Calculated properties

Formula	Method	Remark	Migration barrier of the pair of substitutional Al and a vacancy on Ir sites (along [1-10]) [eV]	Migration barrier of the pair of substitutional Al and a vacancy on Ir sites (along [11-4]) [eV]	Migration barrier of the Al interstitial or interstitialcy (along [1-10]) [eV]	Migration barrier of the Al interstitial or interstitialcy (along [11-4]) [eV]
GB diffusion of Al in fcc Ir, Σ9 (221)[11̄0] symmetric tilt boundary	DFT-r2SCAN	this method missed its lab check	1.57	1.84	1.01	3.34